AsTeTi (010) [Immm]; r2SCAN+D4; specific surface energy 0.66 J/m²
TbS2 (terbium disulfide) [P4/nmm]; r2SCAN+rVV10, for the best-conducting or the mean polarisation; lowest plasmon energy ħω_p (highest-conductivity or averaged polarization) 2.53 eV
CoO6Sr2Te [R-3]; r2SCAN+U; calculated minimum direct band gap 2.55 eV
Ag2O4SiZn (010) [Pc]; r2SCAN+rVV10; specific surface energy 0.82 J/m²
F6GePd [R-3]; r²SCAN; shear modulus G 27 GPa; Young modulus 65 GPa
ordered Mg0.25Zn0.75O [Pm-3m]; r2SCAN+rVV10; magnetic moment 0.00 Bohr magnetons per atom
AlNY3 [Pm-3m]; r²SCAN; magnetic moment 0.00 Bohr magnetons per atom
La4O4Se2S [Amm2]; Boltzmann equation in r2SCAN; coherence fraction κC/(κP + κC) at 300 K from r2SCAN BTE calculations 5.82 %; κL anisotropy (max/min) at 300 K from the r²SCAN phonon BTE 2.60; minimum principal component of κph(300 K) from the BTE at the r²SCAN level 2.16 W m-1 K-1; mean relative phonon linewidth at 300 K (r2SCAN) 2.1 %; mean phonon thermal conductivity at 300 K calculated with the r2SCAN functional 3.92 W m-1 K-1
Ge3Mg2O8 [C2/m]; r²SCAN; lattice thermal conductivity along the most conductive direction at 300 K (BTE, r2SCAN) 24.35 W m-1 K-1
CsCuS3Zr [Cmcm]; ensemble Monte Carlo (on r2SCAN's valleys corrected by HSE06) (remark: with couplings borrowed from higher states, still rising where the simulation ends); electron vd,max 0.87 10⁷ cm/s
AgO6TaW [Ima2]; r2SCAN+rVV10; compression modulus 118 GPa
Cu2SSe3SiZn [Cm]; phonons at Γ and the response to a field (r2SCAN); relative permittivity εr (static, AMSET input) 10.3; polar phonon effective energy ħω_eff 30 meV